Computed values

monoclinic ZnInGaSe₂S₂ (C2) by DFT (r2SCAN) -> rms displacement at 298 K (Ga, a) 0.107 Å, rms displacement at 298 K (Ga, b) 0.096 Å, rms displacement at 298 K (Ga, c) 0.110 Å, rms displacement at 298 K (Se, a) 0.108 Å, rms displacement at 298 K (Se, b) 0.106 Å, rms displacement at 298 K (Se, c) 0.106 Å
ZnTi2O2(PO4)2 (Fdd2) by DFT (r2SCAN) -> rms displacement at 298 K (P, a) 0.077 Å, rms displacement at 298 K (P, b) 0.080 Å, rms displacement at 298 K (P, c) 0.076 Å, rms displacement at 298 K (O, a) 0.097 Å, rms displacement at 298 K (O, b) 0.116 Å, rms displacement at 298 K (O, c) 0.107 Å